Within DFT-PBE, a (001) slab of titanium vanadium silicide TiVSi4 (P2/c) (film thickness 6.1 Å) is found to have a nearest-neighbor distance averaged over all atoms of 2.451 angstrom, a film thickness t from the outermost nuclear positions of 5.292 angstrom and a shortest interatomic contact of 2.405 angstrom. The (001) surface of CoNiSi2 (P21) (13.4 Å film) was studied in DFT-PBE, where its nearest-neighbor distance averaged over all atoms equals 2.320 angstrom, its film thickness t from the outermost nuclear positions equals 11.95 angstrom and its shortest interatomic contact equals 2.286 angstrom.